First-principles data

Crystal & Method & Remark & Result \\
\hline
gas-phase reaction Al(CH3)2Br → Al(CH3)2 + Br & PBE0-D3(BJ) & not checked against measurements & Δ$_r$H(298 K) 433.1 kJ mol⁻¹; ΔS at 298 K and 1 bar 123 J/(mol K) \\
the gas-phase dissociative ionization e⁻ + SnH(NH2) → SnH⁺ + NH2 + 2 e⁻ & PBE0-D3(BJ)//ωB97X-D3(BJ) & not checked against measurements & thermodynamic energy threshold E$_{thr}$ at 0 K 10.46 eV \\